DFT results

We ran DFT-LDA on a bilayer of MoSiGeN4 (N-Ge-N-Mo-N-Si-N from the bottom) on MoSi2N4 in AbBcBbA CaAbAaC stacking (sites lettered from the bottom, anions in capitals, strained to a common lattice) (remark: not checked against measurements) and found that its energy relative to AbBcBbA BcCaCcB stacking is 5.38 meV per unit cell, its interlayer spacing between the facing atomic planes is 2.952 Å, its electrostatic potential step (vacuum above minus below) is 473.7 mV, its interlayer shear mode of rigid layers is 15.4 cm-1 and its interlayer breathing mode of rigid layers is 26.9 cm-1.
When a bilayer of MoSiGeN4 (N-Ge-N-Mo-N-Si-N from the bottom) on WSi2N4 in AbBcBbA AbBcBbA stacking (sites lettered from the bottom, anions in capitals, strained to a common lattice) is calculated with optB86b-vdW (remark: not checked against measurements), the energy relative to AbBcBbA BcCaCcB stacking is 62.20 meV per unit cell, the interlayer spacing between the facing atomic planes is 3.417 Å and the electrostatic potential step (vacuum above minus below) is 548.6 mV.